Computed values

We ran r2SCAN molecular dynamics on the recoil ejection of P from the surface of pristine (110) facet of GaP (1.25 nm² slab at 0 K, P launched at 11.29 eV along the outward normal from 2.13 Å below the top atom, 4 bonds to substrate Ga, single run) and found that its kinetic energy of P along the surface normal at t = 65.72 fs is 2.43 eV, its kinetic energy of P along the surface normal at t = 77.92 fs is 1.79 eV, its kinetic energy of P along the surface normal at t = 96.17 fs is 1.10 eV, its kinetic energy of P along the surface normal at t = 115.81 fs is 0.93 eV and its kinetic energy of P along the surface normal at t = 135.89 fs is 0.89 eV.